We ran transition-state theory on rev-vdW-DF2//r2SCAN+rVV10 on bis(ethylbenzene)molybdenum adsorbed on a full inhibitor layer of trimethoxy(propyl)silane (bound by Si(nPr)(OMe)3 → SiC5H13O2* + CH2O* + ½ H2; 2.0 per nm²), less one molecule per cell, on clean (110) surface of tungsten (simulation cell cross-section 1.48 nm²) (remark: not checked against measurements; the reference layer relaxed to a lower form; with estimated vibrations) and found that its molecular desorption activation energy from the local Arrhenius slope at 250 °C is 1.45 eV, its log10 k_des (k_des in s⁻¹) for desorption of the intact molecule at 150 °C is 2.6, its log10 k_des (k_des in s⁻¹) for desorption of the intact molecule at 250 °C is 5.9 and its log10 k_des (k_des in s⁻¹) for desorption of the intact molecule at 350 °C is 8.1.
We ran HISS on the Mg_{Hf} defect in monoclinic HfO2 (space group P2_1/c, No. 14) (overall spin moment 0 μB when the defect charge is 0, 1 μB when it is -1) (remark: one charge is never the lowest (negative U); from an extrapolated curve; such values missed their lab check) and found that its lattice relaxation energy in charge state 0, starting from the relaxed structure of charge state -1 is 3.62 eV.